According to DFT (LDA), anatase TiO2 ((101) film at +2% biaxial strain, space group C2/m, the ideal anatase cell's axes) (remark: the same calculation in PBEsol on the r2SCAN+rVV10 structure missed its lab check) has an a-axis high-frequency permittivity ε$_{∞}$ of 7.07, a b-axis optical permittivity of 6.69 and an optical-frequency dielectric constant for E ∥ c of 6.30.
According to PBEsol on r²SCAN+rVV10 geometries, perovskite-type CaZrO$_{3}$ (Pnma phase, (110) film biaxially strained by +2%, pseudocubic setting with a ≤ b) (remark: this method missed its lab check) has an a-axis high-frequency permittivity ε$_{∞}$ of 4.70, a b-axis optical permittivity of 4.70 and an optical-frequency dielectric constant for E ∥ c of 4.65.
According to PBEsol on r²SCAN+rVV10 geometries, rutile TiO2 with 1 Si for Ti in 8 formula units ((001) film at +2% biaxial strain, space group C2, the ideal rutile cell's axes a ≤ b) (remark: this method missed its lab check) has an a-axis high-frequency permittivity ε$_{∞}$ of 6.33, a b-axis optical permittivity of 6.33 and an optical-frequency dielectric constant for E ∥ c of 7.92.
At the DFT-PBEsol level, TiO$_{2}$ anatase ((001) film strained 50% of the way to the lattice of LaNiO3, space group I41/amd, the ideal anatase cell's axes a ≤ b) (remark: the same calculation in PBEsol on the r2SCAN+rVV10 structure missed its lab check) shows an a-axis high-frequency permittivity ε$_{∞}$ of 6.87, a b-axis optical permittivity of 6.87 and an optical-frequency dielectric constant for E ∥ c of 6.30.
According to r²SCAN+rVV10, the 4-formula-unit SrTiO$_{3}$ perovskite supercell with 1 In substituted for Ti and 1 F for O (lowest-energy config. found, stress = 0, SG P1, pseudocubic a ≤ b ≤ c) (remark: not checked against measurements; from finite fields, so perhaps 2-3% low) has an a-axis high-frequency permittivity ε$_{∞}$ of 4.79, a b-axis optical permittivity of 4.43 and an optical-frequency dielectric constant for E ∥ c of 4.68.
At the PBEsol on r²SCAN+rVV10 geometries level, rutile TiO2 with 2 Y for Ti and 1 O vacancy in 8 formula units (lowest arrangement found, stress-free, space group Imm2, the ideal rutile cell's axes a ≤ b) (remark: this method missed its lab check) shows an a-axis high-frequency permittivity ε$_{∞}$ of 5.34, a b-axis optical permittivity of 5.34 and an optical-frequency dielectric constant for E ∥ c of 5.90.
At the DFT-PBEsol level, anatase TiO2 with 1 La for Ti and 1 Cl for O in 8 formula units (lowest arrangement found, stress-free, space group Cm, the ideal anatase cell's axes a ≤ b) (remark: the same calculation in PBEsol on the r2SCAN+rVV10 structure missed its lab check; the anatase cell is partly reconstructed; its symmetry isn't settled) shows an a-axis high-frequency permittivity ε$_{∞}$ of 5.99, a b-axis optical permittivity of 5.40 and an optical-frequency dielectric constant for E ∥ c of 5.50.
At the DFT-PBEsol level, anatase TiO2 with 4 Ce for Ti in 8 formula units (one quasi-random cell, stress-free, space group P21, the ideal anatase cell's axes a ≤ b) (remark: the same calculation in PBEsol on the r2SCAN+rVV10 structure missed its lab check; the anatase cell is probably only metastable; the anatase cell is partly reconstructed) shows an a-axis high-frequency permittivity ε$_{∞}$ of 5.84, a b-axis optical permittivity of 5.84 and an optical-frequency dielectric constant for E ∥ c of 6.03.
According to PBEsol on r²SCAN+rVV10 geometries, rutile TiO2 with 2 La for Ti and 2 F for O in 8 formula units (lowest arrangement found, stress-free, space group P1, the ideal rutile cell's axes a ≤ b) (remark: this method missed its lab check; the rutile cell is partly reconstructed) has an a-axis high-frequency permittivity ε$_{∞}$ of 4.80, a b-axis optical permittivity of 5.00 and an optical-frequency dielectric constant for E ∥ c of 5.51.
According to PBEsol on r²SCAN+rVV10 geometries, TiO$_{2}$ (anatase, 8 f.u.) with 2 of the Ti sites occupied by Al and 1 of the O sites vacant (lowest arrangement found, (101) film at -2% biaxial strain, space group P-1, the ideal anatase cell's axes) (remark: this method missed its lab check; the anatase cell is partly reconstructed; functionals give different space groups; for one orientation of the dopants) has an a-axis high-frequency permittivity ε$_{∞}$ of 5.53, a b-axis optical permittivity of 5.61 and an optical-frequency dielectric constant for E ∥ c of 5.65.
At the PBEsol on r²SCAN+rVV10 geometries level, a rocksalt SrO/BaO (110) superlattice (2 and 1 cation planes in turn, stress-free, space group Immm, pseudocubic axes a ≤ b) (remark: this method missed its lab check) shows an a-axis high-frequency permittivity ε$_{∞}$ of 4.02, a b-axis optical permittivity of 4.02 and an optical-frequency dielectric constant for E ∥ c of 4.05.
At the r²SCAN+rVV10 level, anatase TiO$_{2}$ co-doped with 1 Er and 1 Ta on Ti sites per 8 formula units (lowest-energy config. found, stress σ = 0, s.g. P1, ideal anatase axes a ≤ b) (remark: not checked against measurements; from finite fields, so perhaps 2-3% low) shows an a-axis high-frequency permittivity ε$_{∞}$ of 5.55, a b-axis optical permittivity of 5.41 and an optical-frequency dielectric constant for E ∥ c of 5.02.
At the PBEsol on r²SCAN+rVV10 geometries level, perovskite CaHfO3 ((110) film at +2% biaxial strain, space group Pnma, pseudocubic axes a ≤ b) (remark: this method missed its lab check) shows an a-axis high-frequency permittivity ε$_{∞}$ of 4.45, a b-axis optical permittivity of 4.45 and an optical-frequency dielectric constant for E ∥ c of 4.42.
According to PBEsol on r²SCAN+rVV10 geometries, rock-salt SrO (stress-free, space group Fm-3m, pseudocubic axes a ≤ b ≤ c) (remark: this method missed its lab check) has an a-axis high-frequency permittivity ε$_{∞}$ of 3.86, a b-axis optical permittivity of 3.86 and an optical-frequency dielectric constant for E ∥ c of 3.86.
According to PBEsol on r²SCAN+rVV10 geometries, In/Ta co-substituted rutile TiO$_{2}$ (1 In and 1 Ta per 8 f.u., each replacing one Ti) (most stable of the configurations tested, unstressed P1 structure, axes as in ideal rutile with a ≤ b) (remark: this method missed its lab check; functionals give different space groups) has an a-axis high-frequency permittivity ε$_{∞}$ of 6.55, a b-axis optical permittivity of 6.55 and an optical-frequency dielectric constant for E ∥ c of 7.58.
According to DFT (LDA), perovskite SrTiO3 with 1 Sr vacancy and 1 O vacancy in 4 formula units (lowest arrangement found, stress-free, space group Cm, pseudocubic axes a ≤ b ≤ c) (remark: the same calculation in PBEsol on the r2SCAN+rVV10 structure missed its lab check) has an a-axis high-frequency permittivity ε$_{∞}$ of 5.62, a b-axis optical permittivity of 5.44 and an optical-frequency dielectric constant for E ∥ c of 5.22.